Simulation summary

HSE06 with independent particles, at 589 nm predicts that ScSbO4 (Cmmm) (wavelength: 589) has a HSE06 refractive index at 589 nm (for photon energies below the direct gap) of 1.94 and a refractive-index anisotropy Δn at 589 nm from the HSE06 electronic structure (when below the direct energy gap) of 0.138.